Computed values

PBE0-D3(BJ)/SMD//B3LYP-D4 gives the aqueous GeH2(GeH3)-H + NH2O⁻ reaction (Ge–H scission in a cluster model of Ge) (3 extra explicit H2O, [etchant] = 1 M, associative pathway) (remark: this method missed its lab check; no saddle was found, so a constrained structure stands in for it) a ΔG of TS2 vs. separated reactants (Ge–H cleavage, 25 °C) of 123.2 kJ mol⁻¹.